With r²SCAN, we obtain for AlFe2W8 [I4/mmm, tetragonal] (element: Fe) a range of the isomer shifts of ⁵⁷Fe's sites of 0.00 mm/s and a quadrupole splitting of ⁵⁷Fe of 0.34 mm/s.